Calculated properties

crystal  symmetry  case  theory  remark  result
monoclinic P21/c ZrO2 with 6.25% cation-site Ga doping and 1.56% of O sites vacant for charge compensation  -  clamped to the polar phase's (001) plane at 0% biaxial strain, in its own lowest orientation, one quasi-random Zr30Ga2O63 cell  r2SCAN+rVV10  not checked against measurements  mean static permittivity (at fixed strain) 19.7; static permittivity normal to the film (at fixed strain, with its long axis along the film's normal and its twofold axis in the film's plane) 16.7; mean optical permittivity 4.84; lowest principal static permittivity (at fixed strain) 16.4; middle principal static permittivity (at fixed strain) 21.0; highest principal static permittivity (at fixed strain) 21.7
the gas-phase dissociative electron attachment e⁻ + CF2ClBr → CFClBr⁻ + F  -  -  B2GP-PLYP-D3(BJ)//ωB97X-D3(BJ)  not checked against measurements  thermochemical threshold energy at 0 K 2.63 eV
the reaction AlH(CH3)F* → AlHF* + CH3* on Al/Ir-terminated IrAl(110)  -  -  r2SCAN+rVV10//rev-vdW-DF2  the same calculation in rev-vdW-DF2 missed its lab check; a bond is so stretched that an adsorbate may be little more than its pieces  activation barrier from the adsorbed reactant 0.92 eV
the transition state of the gas-phase reaction CoCp(CO) + Si(OH)(OSiH3)3 → CoH(OSi(OSiH3)3)Cp(CO)  -  singlet path; second reactant: a molecular model of a lone silanol; surface modeled: silica  ωB97X-D3(BJ)  -  H-O distance (breaking bond) 1.37 Å; H-O Mayer bond order (breaking bond) 0.27; Co-H distance (forming bond) 1.48 Å; Co-H Mayer bond order (forming bond) 0.61; Co-O distance (forming bond) 1.94 Å; Co-O Mayer bond order (forming bond) 0.52
BuOH adsorbed on β-Si3N4(0001) with 6.0 NH2 and 6.0 NH per nm²  -  coverage 0.67 per nm², intact  r2SCAN+rVV10  -  deformation energy of the surface 0.20 eV; deformation energy of the adsorbate 0.08 eV; interaction energy of the deformed adsorbate and surface -0.99 eV; nonlocal dispersion term of the adsorption energy -0.28 eV
Ru(0001), with a quarter layer of O in hcp hollows (2×2)  -  C atom (bonded to F and 2 C, and to Ru of the surface; one of 2 alike) of intact adsorbed hexafluorobutadiene, coverage 0.99 per nm²  PBEsol ΔSCF on r2SCAN+rVV10 geometries  not checked against measurements; at best metastable, as a reacted form is lower; a bond of the surface opens  core-level C 1s binding-energy shift (relative to C bonded to 2 C and F in gaseous C4F6, after adding the adsorbate-free surface's work function) -2.65 eV
bare Co(0001)  -  reaction [C5H14NSi]* + CoCp2 → C5H5* + [C5H14NSi]Co(C5H5)* (CoCp2 = bis(cyclopentadienyl)cobalt) at a full inhibitor layer of (dimethylamino)trimethylsilane (bound by SiMe3(NMe2) → SiC5H14N* + ½ H2; 2.0 per nm²), 1.47 nm² cell  optB88-vdW//r2SCAN+rVV10  not checked against measurements; from a constrained structure, not a true saddle; its electronic state is in doubt  activation barrier (from the adsorbed state) 2.67 eV
Si–C acid hydrolysis by H3O⁺(aq) in SiC or SiCO modeled as a SiF3-CH(SiH3)2 cluster  -  3 further explicit waters, etchant at 1 mol/L, associative path  PBE0-D3(BJ)/SMD//B3LYP-D4  this method missed its lab check; probably too high, as the hydronium must stay beside the bond  Gibbs energy barrier at 25 °C (largest rise from the reactants or any minimum reached first) 186.7 kJ/mol; log10 of the Eyring rate per bond in s⁻¹ (25 °C, 1 mol/L of etchant) -19.9
Ru in place of one Mo atom 2.4 Å below the Si-terminated hexagonal MoSi2(10-11) surface  -  -  RPBE on rescaled rev-vdW-DF2 geometries  the same calculation in rev-vdW-DF2 missed its lab check on pure metals  substitution energy (Ru taken from solid Ru, Mo returned to solid Mo) -0.31 eV; segregation energy (from the like site 4.6 Å deep, negative if this site is favored) -0.46 eV
gas-phase cleavage of ZrF(OH)2⁺ into ZrF(OH) and OH with charge retention on OH  -  -  ωB97M-V//ωB97X-D3(BJ)  not checked against measurements; a ground state's spin is unsure  dissociation energy at 0 K 11.94 eV
amorphous In-Ga-Zn oxide (In:Ga:Zn = 2:1:1)  -  In atom (bonded to 6 O; to 5 O without the defect; 3.48 Å from the defect) at interstitial H (charge -1; as H on metal; nearest metals In at 1.8 Å, In at 2.3 Å, Zn at 2.4 Å, Zn at 3.0 Å and Zn at 3.1 Å)  r2SCAN  not checked against measurements; a learned potential made the glass; usually not the lowest form at this charge; without the cell's charged background, about 0.2 eV higher per unit of positive charge; with the core hole its sign may differ  initial-state In 1s binding-energy shift (relative to its element's mean in the defect-free film) -0.08 eV; initial-state In 1s binding-energy shift (relative to the same atom without the defect) -0.50 eV
Pt(111) with 8.4 F per nm² on its terrace  -  etch step *PtF5 + *F → PtF6(g) (the Pt is an adatom, and takes F from the terrace), 1.07 nm² cell  RPBE//r2SCAN+rVV10  not checked against measurements; its electronic state is in doubt  activation barrier (from the start of the path) 0.75 eV; reverse barrier (from the adsorbed products) 1.19 eV
orthorhombic TaNiP2  Pnma, orthorhombic  r2SCAN structure, axes b < a < c  PBEsol + Boltzmann transport with a constant mean free path  the same calculation in r2SCAN missed its lab check  apparent carrier density from the size of the mean Hall coefficient at 295 K 1.16 ×10²² cm⁻³; Hall mobility at 295 K per nm of mean free path 2.17 cm²/(V s)
H-passivated Si(001)-(2×1) with +1.5% biaxial in-plane strain  -  reaction BH3(g) + H* → BH2* + H2(g) (exchange with a surface group; the two bonds swap partners) at a surface Si atom, 2.44 nm² cell  rev-vdW-DF2//r2SCAN+rVV10  not checked against measurements; a higher saddle may lie on the way; no saddle was found  activation barrier (from the adsorbed state) 0.68 eV; overall barrier (largest rise from any state to a later one, desorption included) 0.68 eV
(B, Gd)-codoped w-AlN with B on 4.17% and Gd on 4.17% of cation sites  -  stress-free, one quasi-random Al44B2Gd2N48 cell  r2SCAN+rVV10  this method missed its lab check  optical permittivity perpendicular to c 4.42; optical permittivity along c 4.56
free-standing (100) slab of monoclinic (P21/c) ZrO2 with 6 cation layers  -  with 4 H2O taken up on each face per 28 Å² cell  PBEsol on r2SCAN+rVV10 geometries  the same calculation in r2SCAN+rVV10 missed its lab check  surface energy (mean of both faces, relative to the crystal and free H2O at 0 K) -0.98 J/m²; energy change from the bare film (per H2O taken up, negative if favorable) -1.115 eV
amorphous SiO2 with 4.1 OH per nm²  -  reaction OH* + phenol → OPh* + H2O, 1.45 nm² cell, gas at 10 Pa  transition-state theory on HSE06-D3(BJ)//r2SCAN+rVV10  r2SCAN+rVV10 missed its lab check on sticking probabilities; one patch of a glass that a learned potential made; the slab has a lower form  log10 of the reverse rate constant in s⁻¹ (250 °C) 2.5; log10 of the reaction probability per collision (250 °C) -8.2
monoclinic indium gallium zinc oxide  P2/m, monoclinic  P replacing O (P(O)), with its cations ordered, in its lowest form at each charge  HSE06  not checked against measurements  lowest principal value of the elastic dipole (positive if it expands the crystal) (charge +1, Fermi level at the valence band top) 8.7 eV; middle principal value of the elastic dipole (positive if it expands the crystal) (charge +1, Fermi level at the valence band top) 17.4 eV; highest principal value of the elastic dipole (positive if it expands the crystal) (charge +1, Fermi level at the valence band top) 33.1 eV
interstitial H in amorphous In-Ga oxide (In:Ga = 1:1)  -  180-atom sample no. 7  r2SCAN + transition-state theory  a learned potential made the glass; the activation energy is too high, to judge by measurements  activation energy of the defect's diffusivity (charge +1, 100 to 400 °C) 1.60 eV; log10 of the diffusivity's Arrhenius prefactor in cm²/s (charge +1, 100 to 400 °C) -0.8
bixbyite diindium trioxide  -  F replacing O (F(O))  HSE06  a further charge may be stable; this method missed its lab check  highest stable charge 1 e; lowest stable charge 0.00 e
N_O in amorphous In-Zn oxide (In:Zn = 1:1)  -  mean over sites  HSE06  a learned potential made the glass; not checked against measurements, and a related check on crystals missed  reaction energy of filling the O vacancy (negative if favourable) (from ½N2, charge 0 when empty and -1 when filled, Fermi level at the conduction band minimum) 1.05 eV; reaction energy of filling the O vacancy (negative if favourable) (from ½N2, charge +2 when empty and -1 when filled, Fermi level at the conduction band minimum) 1.40 eV
pair of neutral V and Hf atoms in vacuum  -  lowest electronic state found  scalar-relativistic r2SCAN  -  highest occupied orbital energy (0.3 Å apart) -4.43 eV; highest occupied orbital energy (0.35 Å apart) -5.37 eV; highest occupied orbital energy (0.4 Å apart) -5.52 eV; highest occupied orbital energy (0.45 Å apart) -5.49 eV; highest occupied orbital energy (0.5 Å apart) -5.23 eV; highest occupied orbital energy (0.6 Å apart) -4.62 eV
tetragonal (P42/nmc) ZrO2 with Sc on 3.12% of the cation sites and F on 1.56% of the anion sites  -  stress-free, one quasi-random Zr31ScO63F cell  r2SCAN  the same calculation in r2SCAN+rVV10 missed its lab check  energy relative to the polar Pca21 phase 35.7 meV per formula unit
titanium-doped Hf0.5Zr0.5O2 in the polar Pca2_1 phase, Ti on 6.25% of cation sites  -  (111) film at -2% biaxial strain, one quasi-random Hf15Zr15Ti2O64 cell  r2SCAN+rVV10  -  effective coordination number of Ti 6.2; mean bond length of Ti 2.018 Å; effective coordination number of Hf 6.8; mean bond length of Hf 2.116 Å; effective coordination number of Zr 6.8; mean bond length of Zr 2.128 Å
an adlayer of atomic F on Al-terminated Al3Ti(110)  -  1.4 nm² cell  rev-vdW-DF2  the surface itself rearranges  work function (12.9 per nm²) 4.74 eV; mean Bader charge per adsorbate (12.9 per nm²) -0.93 e; work function (17.1 per nm²) 4.80 eV; mean Bader charge per adsorbate (17.1 per nm²) -0.91 e
an isolated pair of neutral He and Zr atoms  -  lowest electronic state found, spin-unrestricted  scalar-relativistic LDA  unlike r2SCAN's  net number of unpaired spins (1.3 Å apart) 2; net number of unpaired spins (1.4 Å apart) 2; net number of unpaired spins (1.5 Å apart) 2; net number of unpaired spins (1.6 Å apart) 2
gas-phase dissociation C6F12O → i-C3F7 + CF3CF2CO  -  parent molecule: perfluoro(2-methyl-3-pentanone)  PBE0-D3(BJ)//ωB97X-D3(BJ)  not checked against measurements  bond dissociation energy at 0 K 3.02 eV
N_O in amorphous In-Zn oxide (In:Zn = 2:1)  -  at an O site originally bonded to Zn at 2.09 Å, In at 2.15 Å, In at 2.17 Å, In at 2.21 Å  HSE06  a learned potential made the glass; not checked against measurements, and a related check on crystals missed; the RPA puts such levels lower in energy; one site in one model  transition level below conduction band (+1/-1) 0.20 eV
one Li atom on free-standing monolayer 1T-SnS2 with one S vacancy in the upper face  -  -  RPBE on r2SCAN+rVV10 geometries  not checked against measurements  barrier to pass through the sheet from where it lands (from above) 1.11 eV; barrier to pass through the sheet from where it lands (from below) 1.75 eV
Σ3 (11-1)/(-1-15)[1-10] asymmetric tilt grain boundary in L12 Al3Sc  -  -  PBEsol + Landauer transport  the same calculation in r2SCAN missed its lab check on pure metals' clean boundaries  specific resistance 2.11 fΩ m²; mean electron reflection probability (incident from the (11-1) grain) 52.8 %; mean electron reflection probability (incident from the (-1-15) grain) 55.7 %; Landauer conductance per area 0.2576 ×10¹⁵ S/m²
cubic La3TlC  Pm-3m, cubic  r2SCAN structure  HSE06 + Boltzmann transport with a constant relaxation time  the same calculation in r2SCAN missed its lab check on Hall coefficients for a constant mean free path  ordinary weak-field Hall coefficient at 295 K (negative if electron-like) 17.7 ×10⁻¹⁰ m³/C
gaseous CFBrI2  -  name: bromofluorodiiodomethane  B2GP-PLYP-D3(BJ)//ωB97X-D3(BJ)  not checked against measurements  adiabatic ionization energy (the cation is rearranged) 9.21 eV; vertical electron affinity 1.00 eV; adiabatic electron affinity 1.78 eV; anion vertical detachment energy 2.56 eV